Simulation summary

Nb2TaW6 (space group C2/m, #12) / GGA-PBEsol / Debye temperature from elastic constants: 351.4 K
CdWN2 (space group P63/mmc, #194), in the ZnWN2 lattice / r²SCAN / Debye temperature from elastic constants: 558.1 K
wurtzite HgS (space group P63mc, #186) / r2SCAN+D3(BJ) / Debye temperature from elastic constants: 155.2 K [experiment: HgS (phase not stated): Debye temperature 152 K (calorimetric, extrapolated to 0 K)]
Sc2AlSi2 (space group Immm, #71) / HSE / Debye temperature from elastic constants: 597.5 K
Rh2Pt7 (space group Fmmm, #69), in the Co2Pt7 lattice / GGA-PBEsol / Debye temperature from elastic constants: 317.8 K
MgSn3C4N8 (space group R-3m, #166) / HSE / Debye temperature from elastic constants: 354.3 K
ZrTaN2 (space group Pmma) / HSE / Debye temperature from elastic constants: 594.9 K
MnPd3 (space group P63/mmc, #194) / r²SCAN / Debye temperature from elastic constants: 286.1 K